Simulation summary

We ran r2SCAN+U on Mn3Co2O8 (No. 31) and found that its electron effective mass along [100] is 1.4 mₑ, its electron effective mass along c is 2.1 mₑ and its m_e* along b is 3.9 mₑ.
We ran r2SCAN+U+rVV10 on VSr2Cl6 (No. 14) and found that its μ_0M is 0.16 T.